ordered Hf0.5Zr0.5O2 [Pc], N_O–Y_Hf center, C1-symmetry defect of charge 0 at a 3-fold coordinated oxygen site, polar orthorhombic structure with alternating (001) layers of hafnium and zirconium / PBEsol at r2SCAN's lattice / d(N–O) at the defect 1.506 Å